First-principles data

Co(iPr-dad)2 adsorbed on Si-terminated CoSi2(111) precovered with 6.1 H per nm², 1.49 nm² cell, iPr-dad: 1,4-diisopropyl-1,4-diazabutadiene; rev-vdW-DF2 (remark: this method missed its lab check on clean surfaces); adsorption energy (negative values indicate binding): -1.33 eV; adsorption energy relative to that on the clean surface (positive = destabilized): 0.17 eV
O2 on (111)-oriented rhodium with a preadsorbed MeCp density of 1.9 × 10¹⁴ cm⁻², lateral cell area: 1.57 nm²; rev-vdW-DF2 (remark: this method missed its lab check on clean surfaces); adsorption energy (negative values indicate binding): -1.90 eV
TaBr5(ads) on Al3Ta(110) (Al-term., 5.0 C2H5/nm² preadsorbed), lateral cell area: 1.4 nm²; RPBE//rev-vdW-DF2 (remark: the same calculation in rev-vdW-DF2 missed its lab check on clean surfaces); adsorption energy (negative values indicate binding): 0.37 eV
N2H4 over fluorinated rutile TiO2(110) bearing F at 5.2 nm⁻² in terminal and 5.2 nm⁻² in bridging sites, undissociated, 0.87 molecules/nm²; ωB97M-V//r2SCAN+rVV10 (remark: not checked against measurements; depends on the slab's thickness; the surface is metastable, as it has a lower form); E_ads (negative for stable adsorption): -1.04 eV